First-principles data

Ag3CuF8 (R-3m, No. 166), copper-site zinc, 1 out of 4; r2SCAN; ΔE_sub -1.8 eV
NiAgCu2Al6 (P3m1, No. 156), nickel-site gold, 1 out of 4; LDA (remark: doubtful: it includes the strain energy of another functional's geometry); ΔE_sub 1.1 eV
A15 triniobium aluminide, aluminum-site nickel, 1 out of 8; optB88-vdW (remark: doubtful: it includes the strain energy of another functional's geometry); ΔE_sub 0.5 eV
Ti7CuAl6 (P2/m, No. 10), titanium-site zirconium (site 2 of 4), 1 out of 14; HSE06 (remark: doubtful: it includes the strain energy of another functional's geometry); ΔE_sub 0.1 eV
Ag2HgSiSe3Te (Cm, No. 8), selenium-site antimony (site 2 of 2), 1 out of 12; PBEsol; ΔE_sub 1.1 eV
Sc2CrC2 (C2/m, No. 12), chromium-site cobalt, 1 out of 6; LDA (remark: doubtful: it includes the strain energy of another functional's geometry); ΔE_sub -0.1 eV
Ti3Rh (Cmcm), Zr substituting for Ti (site 1 of 2), 1 in 24; PET-MAD-S 1.6 (machine-learned potential); ΔE_sub 0.6 eV
BaV2P2 (I4/mmm, No. 139), vanadium-site molybdenum, 1 out of 10; HSE06; ΔE_sub 0.5 eV
LaYAl2 (P4/mmm, No. 123), aluminum-site cadmium, 1 out of 16; PET-OMat-S (machine-learned potential); ΔE_sub 0.1 eV
WMoIrRh (Pmmm), Au substituting for Rh, 1 in 8; HSE06 (remark: doubtful: it includes the strain energy of another functional's geometry); ΔE_sub 1.6 eV
Ti2CN (P-1), P substituting for C (site 1 of 2), 1 in 6; MACE-MPA-0 (machine-learned potential); ΔE_sub 1.3 eV
Sr2Pt4Zn3In (P-4m2, No. 115), indium-site gallium, 1 out of 4; PET-OMAD-S (machine-learned potential); ΔE_sub -0.5 eV
CrB-type yttrium monosilicide (Cmcm, No. 63), yttrium-site zirconium, 1 out of 16; HSE06; ΔE_sub 0.2 eV
LaScPd6 (P4/mmm, No. 123), palladium-site indium (next to 8 Pd and 4 Sc), 1 out of 24; r2SCAN+SOC (remark: doubtful: it includes the strain energy of another functional's geometry); ΔE_sub -0.9 eV
BaRhPt2Ga4 (R-3m, No. 166), rhodium-site copper, 1 out of 4; r2SCAN; ΔE_sub 1.0 eV
Ga5AlN5As (Cm, No. 8), nitrogen-site oxygen (site 3 of 5), 1 out of 15; r2SCAN; ΔE_sub -1.0 eV